DFT results

crystal & space group & theory & result \\
\hline
monoclinic SbCl5 (antimony(V) chloride) & No. 14 & r2SCAN+rVV10 & calculated minimum direct band gap with spin-orbit coupling 2.05 eV \\
Y2Pt2BiSb & Pm & DFT-r2SCAN & calculated band gap 0.00 eV \\
monoclinic I6Tl3Y & No. 5 & r2SCAN shifted to the HSE06 gap+SOC & static index of refraction (electronic only) 2.24; ion-clamped dielectric constant 5.01; optical constant n at 589 nm 2.40; optical birefringence (λ → ∞) 0.110; Δn(589 nm) 0.149; Abbe coefficient 9.3 \\
cubic Cl8PbSn3 & No. 221 & r2SCAN+rVV10 & mean atoms-in-molecules (AIM) basin volume for Pb 23.2 Å³; mean atoms-in-molecules (AIM) basin volume for Sn 22.0 Å³; mean atoms-in-molecules (AIM) basin volume for Cl 28.8 Å³ \\
tetragonal In2PPt8 & No. 123 & DFT-r2SCAN & 450 nm reflectance 61 %; 550 nm reflectance 63 %; 633 nm reflectance 65 %; 650 nm reflectance 65 % \\
Ce4CS3 & P2/c & DFT-r2SCAN & Ce 5d contribution to N(EF) in states per eV per Ce atom 0.50; Ce 4f contribution to N(EF) in states per eV per Ce atom 0.61; C 2p contribution to N(EF) in states per eV per C atom 0.065; S 3p contribution to N(EF) in states per eV per S atom 0.035 \\
trigonal HoO8P2Rb3 & No. 164 & DFT-r2SCAN & nearest-neighbour P–O distance 1.51 Å; nearest-neighbour Ho–O distance 2.23 Å; nearest-neighbour Rb–O distance 2.72 Å \\
rhombohedral B6O18SnSr7 & No. 148 & DFT-r2SCAN & effective mass of conduction electrons within the a–b plane 0.68 m0; electron effective mass me* along the c direction 0.66 m0 \\